{"compound": "Si27C18O45H54 model of organosilicate glass (SiCOH) with a methyl-to-silicon ratio of 2:3", "system": "reaction Si-CH3 + HBr → Si-Br + CH4 of one molecule with one Si-CH3 bond, mean value for 3 representative bonds", "method": "PBE0-D3(BJ) on r2SCAN+rVV10 geometries", "remark": "barely checked against measurements; the glass is a bond-switching model; probably about 0.2 eV too low, to judge by coupled cluster on molecules; at some sites a higher saddle may lie on the way", "energy of the transition state with respect to the separated reactants (free molecule and glass) [eV]": 1.51, "activation barrier ΔE‡ referenced to the molecule's most stable precursor state at the bond [eV]": 1.91}
{"compound": "H_i defect in amorphous In-Ga-Zn oxide, cation ratio In:Ga:Zn = 5:1:3", "system": "sample average", "method": "HSE06 + transition-state theory with r2SCAN prefactors", "remark": "a learned potential made the glass; the activation energy is too high, to judge by measurements", "log10 of the defect diffusion coefficient in cm²/s for charge state +1 at 100 °C": -19.8, "log10 of the defect diffusion coefficient in cm²/s for charge state +1 at 200 °C": -15.8, "log10 of the defect diffusion coefficient in cm²/s for charge state +1 at 300 °C": -13.3, "log10 of the defect diffusion coefficient in cm²/s for charge state +1 at 400 °C": -11.5}
{"compound": "amorphous In-Ga-Zn oxide (In:Ga:Zn = 4:2:3)", "system": "O atom (bonded to 2 In, 1 Ga and 1 Zn; 2.71 Å from the defect) at interstitial H (charge -1; as H on metal; nearest metals In at 2.0 Å, In at 2.0 Å, In at 2.3 Å, Zn at 3.0 Å and Zn at 3.0 Å)", "method": "HSE06 on r2SCAN geometries", "remark": "such values missed their lab check; a learned potential made the glass; usually not the lowest form at this charge; includes a lasting rearrangement of the glass", "electric quadrupole coupling constant C_Q of the O-17 nucleus [MHz]": 3.89}
{"compound": "SiHN(CH3)2(ads) on IrSi(011) (b < a < c setting) with outermost Si layer", "method": "rev-vdW-DF2", "Bader charge on the adsorbate (net) [e]": 0.52, "adsorption-induced work function shift Δφ for a surface area of 1.57 nm² per adsorbate [eV]": -0.69, "maximum harmonic vibrational wavenumber of the adsorbate [cm-1]": 3018}
{"compound": "WC", "space_group": "P-6m2", "system": "H trapped at a vacancy of C, H next to 6 W and 8 C, including the vacancy's formation, H taken from H2 gas, removed C referred to the pure element", "method": "r2SCAN+rVV10 on rescaled r2SCAN geometries", "remark": "not checked against measurements", "energy of solution ΔE_sol (ZPE not included) [eV]": 2.92, "solution energy E_sol with r²SCAN ZPE [eV]": 2.90}
{"compound": "quartz (silicon(IV) oxide)", "space_group": "P3_221", "system": "Si self-interstitial (Si_i), charge +3, spin 1/2, about C1 symmetry, nucleus: O with 2 Si at 1.62 to 1.65 Å, 2.53 Å from the atom with the most spin", "method": "PBEsol on HSE06 geometries", "remark": "this charge is never the stable one", "¹⁷O Fermi contact term [MHz]": -97.5, "anisotropic ¹⁷O hyperfine coupling constant b (A∥ = a + 2b) [MHz]": -13.2, "eQV_zz/h at the ¹⁷O nucleus [MHz]": -4.10, "net spin within the atom's Voronoi cell [electrons]": 0.105}
{"compound": "two-atom system of uncharged Li and Ga in free space", "system": "lowest unrestricted SCF solution located", "method": "scalar-relativistic r2SCAN", "difference between the numbers of majority- and minority-spin electrons at 2.2 Å": 2}
{"compound": "Si cluster model Si(SiH3)(OH)F-SiH3 undergoing Si-Si oxidation by aqueous peroxyacetic acid", "system": "stepwise oxidative pathway, 1 M etchant, 3 added explicit waters", "method": "ωB97M-V/SMD//B3LYP-D4", "remark": "this method missed its lab check", "largest free energy barrier at 25 °C measured from the reactants or any preceding minimum [kJ/mol]": 61.5, "log10 of the Eyring rate constant per bond (s⁻¹) at 25 °C and 1 M etchant": 2.0, "common logarithm of the per-bond second-order rate constant k2 in L mol⁻¹ s⁻¹ (Eyring theory, 25 °C, infinite dilution)": 2.0}
{"compound": "atomic Cl adsorbed on bare InP(110)", "system": "coverage 0.68 per nm²", "method": "HSE06-D3//r2SCAN+rVV10", "remark": "the same calculation in r2SCAN+rVV10 missed its lab check", "adsorption energy (negative if bound) [eV]": -2.46, "adsorption energy E_ads, with ½ E(Cl2) as the adsorbate reference [eV]": -1.15}
{"compound": "gas-phase ion-pair formation e⁻ + GaMe(O2CH) → Ga(O2CH)⁺ + CH3⁻ + e⁻", "method": "B2GP-PLYP-D3(BJ)//ωB97X-D3(BJ)", "remark": "not checked against measurements", "thermodynamic threshold energy at 0 K [eV]": 10.34}
{"compound": "gas-phase dissociation InMe(NHtBu) → InMe + NHtBu", "method": "B2GP-PLYP-D3(BJ)//ωB97X-D3(BJ)", "remark": "not checked against measurements", "0 K bond dissociation energy [eV]": 1.39}
{"compound": "the gas-phase reaction BHI2 → BHI + I", "method": "ωB97M-V//PBE0-D3(BJ)", "remark": "not checked against measurements", "BDE_298 [kJ/mol]": 337.8, "Gibbs free energy of reaction at 298 K and 1 bar [kJ/mol]": 298, "Gibbs free energy of reaction at 500 K and 1 bar [kJ/mol]": 271, "Gibbs free energy of reaction at 700 K and 1 bar [kJ/mol]": 243}
{"compound": "m-zirconium(IV) oxide", "system": "C–vacancy defect pair (C_O–V_O), charge -1, spin 1/2, on the O site with 4 Zr at a mean 2.21 Å and the O site with 3 Zr at a mean 2.09 Å, about C1 symmetry, nucleus: Zr with 5 O at 2.07 to 2.32 Å and 1 C at 2.10 Å, 3.47 Å from the atom with the most spin", "method": "r2SCAN on HSE06 geometries", "remark": "hardly checked against measurements for such a metal; the orbital term is left out, and may be large; the isotropic part lacks core polarization; in a test radical the isotropic part was over 25% off the all-electron value", "⁹¹Zr dipolar hyperfine term T (A∥ = a_iso + 2T) [MHz]": -7.00}
{"compound": "a-InGaZnO4", "system": "Zn atom (neighbours O at 1.91, 1.98, 2.08 and 2.24 Å; H at 1.79 Å; nearest metal In at 3.08 Å; 1.79 Å from the defect) at interstitial H (charge -1; as H on metal; nearest metals Zn at 1.8 Å, In at 2.0 Å, Ga at 2.8 Å, Ga at 3.1 Å and In at 3.2 Å)", "method": "HSE06 ΔSCF on r2SCAN geometries", "remark": "not checked against measurements; a learned potential made the glass; usually not the lowest form at this charge; without the cell's charged background, about 0.2 eV higher per unit of positive charge", "zinc 2p core-level binding energy minus its mean value in the film without defects [eV]": -0.27}
{"compound": "Rh(CH2CHCH2) + O → Rh(CH2CHCH) + OH reaction with all species adsorbed on Rh(211)", "method": "rev-vdW-DF2", "remark": "this method puts whole depositions too far uphill", "surface reaction energy ΔE, each adsorbate in its own cell [eV]": -0.14}
{"compound": "a-HfO2 on a-Al2O3", "system": "Hf atom (bonded to 5 O at 1.91 to 2.13 Å; 2.5 Å from the defect's centre; 0.5 Å into the amorphous HfO2 from the interface) at an O vacancy (charge +2; 1.9 Å into the amorphous Al2O3 from the interface) in a stack", "method": "r2SCAN ΔSCF on HSE06 geometries", "remark": "atoms' shifts narrowly missed their lab check; one small model of the interface; includes a wider rearrangement of the stack; the frozen core made Hf's shifts 21% too large in test molecules", "Hf 4f core-level shift with respect to the mean binding energy in the interior of a-HfO2 without the defect [eV]": 0.52}